BaZn2(AsO4)2 [#148]; r²SCAN; mean Bader atomic volume of barium 24.9 Å^3; mean Bader atomic volume of zinc 8.4 Å^3; mean Bader atomic volume of arsenic 7.7 Å^3; mean Bader atomic volume of oxygen 14.2 Å^3
LaCoIr [#12]; r²SCAN; mean Bader atomic volume of lanthanum 19.1 Å^3; mean Bader atomic volume of cobalt 14.0 Å^3; mean Bader atomic volume of iridium 21.3 Å^3
ZrWMo14 [#65]; r²SCAN; mean Bader atomic volume of zirconium 12.7 Å^3; mean Bader atomic volume of tungsten 17.8 Å^3; mean Bader atomic volume of molybdenum 16.0 Å^3
Ba2CeAg5S6 [#12]; r²SCAN; mean Bader atomic volume of silver 20.2 Å^3; mean Bader atomic volume of barium 26.3 Å^3; mean Bader atomic volume of cerium 20.1 Å^3; mean Bader atomic volume of sulfur 26.6 Å^3
La3RhAg [Pnma]; r²SCAN; mean Bader atomic volume of lanthanum 26.6 Å^3; mean Bader atomic volume of rhodium 31.1 Å^3; mean Bader atomic volume of silver 35.1 Å^3
MnNiRhZn [F-43m]; r²SCAN; mean Bader atomic volume of manganese 10.5 Å^3; mean Bader atomic volume of nickel 12.6 Å^3; mean Bader atomic volume of rhodium 17.1 Å^3; mean Bader atomic volume of zinc 11.1 Å^3
CaCuAu4Ga2 [#166]; r²SCAN; mean Bader atomic volume of calcium 14.0 Å^3; mean Bader atomic volume of copper 10.8 Å^3; mean Bader atomic volume of gold 23.4 Å^3; mean Bader atomic volume of gallium 15.0 Å^3
Ti6Sn2As [P-62m]; r²SCAN; mean Bader atomic volume of titanium 13.1 Å^3; mean Bader atomic volume of tin 29.4 Å^3; mean Bader atomic volume of arsenic 23.8 Å^3
Na21Ba14CaN6 [C2/m]; r²SCAN; mean Bader atomic volume of sodium 47.3 Å^3; mean Bader atomic volume of barium 41.5 Å^3; mean Bader atomic volume of calcium 11.5 Å^3; mean Bader atomic volume of nitrogen 20.7 Å^3
δ′-NbN [#194]; r²SCAN; mean Bader atomic volume of niobium 11.4 Å^3; mean Bader atomic volume of nitrogen 9.9 Å^3
K2LiHgCl5 [Cmc21]; r²SCAN+rVV10; mean Bader atomic volume of potassium 20.5 Å^3; mean Bader atomic volume of lithium 3.6 Å^3; mean Bader atomic volume of mercury 20.1 Å^3; mean Bader atomic volume of chlorine 32.6 Å^3
C28H38Br2Cu2N2P2PtS2 [#2]; r²SCAN+rVV10; mean Bader atomic volume of nitrogen 22.4 Å^3; mean Bader atomic volume of hydrogen 6.6 Å^3; mean Bader atomic volume of platinum 24.5 Å^3; mean Bader atomic volume of copper 15.5 Å^3; mean Bader atomic volume of carbon 11.5 Å^3; mean Bader atomic volume of phosphorus 9.5 Å^3